Calculations on the reaction O-Co(C5H5)* + H2 → O-CoH* + CpH (co-reactant's ligand exchange; following O-H* + CoCp2 → O-Co(C5H5)* + CpH; the grafted Co is bonded to one O and one OH of the surface) on α-cristobalite SiO2(101) terminated by 4.9 non-geminal single silanol groups per nm² (periodic surface cell, 1.63 nm²) with r²SCAN+rVV10 (remark: not checked against measurements; its electronic state is in doubt; the reference surface isn't in its lowest form) yield an adsorption energy before reaction (negative if bound) of -0.42 eV, a ΔE_rxn from the separated reactants to the separated products of 1.28 eV and a reaction energy excluding product desorption (separated reactants to adsorbed products) of 0.14 eV.
Calculations on the etch step Cl(g) → Cl (on the site's own Si), with the surface's Ge-Si parted (the first reaction of Cl• near the Si-Si back bond of (*Ge)(*Si)SiCl2; once the site has reacted with 1 Cl2) on Si0.5Ge0.5(100) 2×1 with a single Cl bonded to each dimer atom (1.22 nm^2 surface supercell) with RPBE//r²SCAN+rVV10 (remark: not checked against measurements; includes the strain of a crowded layer; one random arrangement of the alloy; without the halogen atom's spin-orbit coupling) yield an adsorption energy before reaction (negative if bound) of -0.09 eV and a reaction energy with the separated reactants as the zero of energy of -1.63 eV.
With RPBE//r²SCAN+rVV10, we obtain for the reaction Si3H8(g) → Si3H7* + H* (dissociative adsorption) at facing atoms of two dimer rows (bare Si and bare Si) on 2×1 reconstruction of the clean Si(001) surface (periodic surface cell, 2.36 nm²) (remark: not checked against measurements) an adsorption energy before reaction (negative if bound) of 0.19 eV and a reaction energy with the separated reactants as the zero of energy, to the product of -1.32 eV.
Calculations on the etch step COF2(g) → COF (on 1 As) + F (on 1 In) (COF2 breaking its C-F bond) on adsorbate-free InAs(110) (1.57 nm^2 surface supercell) with RPBE//r²SCAN+rVV10 (remark: not checked against measurements) yield an adsorption energy before reaction (negative if bound) of 0.06 eV and a reaction energy with the separated reactants as the zero of energy of -0.47 eV.
Calculations on the reaction Si(SiH3)4(g) → Si(SiH3)3* + SiH3* (dissociative adsorption) at the two atoms of one dimer (bare Ge and bare Ge) on otherwise H-covered Ge(001)-2×1 (2.56 nm² cell) with HSE06-D3(BJ)//r²SCAN+rVV10 with a ωB97M-V cluster correction (remark: not checked against measurements) yield an adsorption energy before reaction (negative if bound) of -0.80 eV and a reaction energy with the separated reactants as the zero of energy, to the product of -2.60 eV.
Calculations on the ligand transfer F* + ZrCl4 → Cl* + ZrFCl3, which hands Cl to a top Li atom (originally bonded to 5 F) on (100) LiF (1.18 nm^2 surface supercell) with r²SCAN+rVV10 (remark: not checked against measurements) yield an adsorption energy before reaction (negative if bound) of -0.99 eV and a ΔE_rxn (separated reactants → separated products) of 0.10 eV.
Calculations on the reaction WCl5 → WCl4* + Cl* (dissociative adsorption) on unpassivated Pt(111) surface (periodic surface cell, 1.07 nm²) with RPBE//r²SCAN+rVV10 (remark: not checked against measurements; its electronic state is in doubt) yield an adsorption energy before reaction (negative if bound) of -0.17 eV, a reaction energy with the separated reactants as the zero of energy, to the product of -0.75 eV and a reaction energy ΔE, separated reactants → product, at the most favorable site found of -0.78 eV.
With rev-vdW-DF2//r²SCAN+rVV10, we obtain for the reaction C2H4(g) → C2H4* (addition to dangling bonds; one C atom bonds to each site) at the two atoms of one dimer (bare C and bare C) on diamond(001)-2×1, otherwise covered with H (periodic surface cell, 1.01 nm²) (remark: not checked against measurements) an adsorption energy before reaction (negative if bound) of -0.19 eV and a reaction energy with the separated reactants as the zero of energy, to the product of -3.00 eV.
Calculations on the reaction N-SiH2(NH2)* + NH3 → N-SiH(NH2)2* + H2 (co-reactant's ligand exchange; following N-H* + SiH2(NEt2)2 → N-SiH2(NEt2)* + HNEt2 and then N-SiH2(NEt2)* + NH3 → N-SiH2(NH2)* + HNEt2; the grafted Si is bonded to one NH of the surface) on β-Si3N4(0001) with 6.0 NH2 and 6.0 NH per nm² (1.50 nm² cell) with HSE06-D3(BJ)//r²SCAN+rVV10 with a ωB97M-V cluster correction (remark: not checked against measurements) yield a reactant adsorption energy (negative if bound) of -0.40 eV, a ΔE_rxn (separated reactants → separated products) of -0.49 eV, an energy change on going from infinitely separated reactants to surface-bound products, before any desorb of -0.55 eV and a gaseous product desorption energy of 0.07 eV.
Calculations on the reaction N-H* + InMe3 → N-InMe2* + CH4 (first ligand exchange) on θ-TaN(0001), with a full layer of NH in the places of the next N (periodic surface cell, 0.89 nm²) with rev-vdW-DF2//r²SCAN+rVV10 (remark: not checked against measurements; its electronic state is in doubt) yield an adsorption energy before reaction (negative if bound) of -0.49 eV and a ΔE_rxn from the separated reactants to the separated products of -0.98 eV.
With r²SCAN+rVV10, we obtain for the reaction H2 → H* + H* (dissociative adsorption) on rutile TiO2 (110) with no adsorbates (periodic surface cell, 1.15 nm²) (remark: not checked against measurements; sensitive to the slab's thickness) an adsorption energy before reaction (negative if bound) of -0.20 eV.
With r²SCAN+rVV10, we obtain for the ligand transfer F* + Hacac → acac* + HF, which hands acac to a top Sn atom (originally bonded to 5 O and 1 F) on surface-fluorinated rutile-type SnO2(110) with an areal F density of 9.3 nm⁻² (1.29 nm^2 surface supercell) (remark: not checked against measurements; its electronic state is in doubt; sensitive to the slab's thickness) an adsorption energy before reaction (negative if bound) of -0.83 eV.